| Crystal | Case | Theory | Remark | ¹⁷O quadrupole coupling C_Q (eQV_zz/h) [MHz] |
|---|---|---|---|---|
| InGaZnO4 in a low-density amorphous state at 4.75 g/cm³ | O atom (bonded to 1 In and 2 Ga; 2.57 Å from the defect) at an O vacancy (charge +2; the missing O was bonded to 3 In; nearest metals In at 2.3 Å, In at 2.5 Å, In at 2.7 Å, Ga at 3.2 Å and Ga at 3.6 Å) | LAK on r2SCAN geometries | such values missed their lab check; a learned potential made the glass | 5.17 |